Simulation summary

In2HfSiO7 (Cm, no. 8) (-0.8% [001] uniaxial strain) was studied in GW (G0W0 from HSE06), where its computed minimum direct band gap equals 5.232 eV.

Ag6Ge2O7 (P2_1, no. 4) (+2% [001] uniaxial strain) was studied in DFT-HSE06, where its computed minimum direct band gap equals 1.425 eV, its total energy per atom referenced to zero strain equals 0.506 meV per atom and its uniaxial tensile stress (negative in compression) equals 0.547 GPa.

Ga2S2Te (I4_1md, no. 109) (-0.5% [100] uniaxial strain) was studied in DFT-r2SCAN, where its computed minimum direct band gap equals 2.566 eV.

ZrSiC2 (P6_3mc, no. 186) was studied in B3LYP, where its computed band-gap energy equals 2.0 eV.

Within DFT-r2SCAN, LiCaBN2 (I-4m2, no. 119) is found to have a shear modulus (VRH average) of 11.76 GPa, a VRH-averaged elastic modulus E of 33.27 GPa, an elastic tensor component C11 of 76.62 GPa, an elastic tensor component C12 of 65.51 GPa and an elastic tensor component C13 of 50.87 GPa.

AuGaSe2 (P4_2/m, no. 84) was studied in rSCAN, where its volume per atom equals 31 A^3/atom.

Within PET-MAD-S 1.6 (machine-learned potential), Ti2TaMo5 (P42/mmc) is found to have a volume per atom of 16 A^3/atom.

Cs4Ag2AsBi (Amm2, no. 38) was studied in DFT-PBEsol, where its electron effective mass m* equals 0.27 m_e.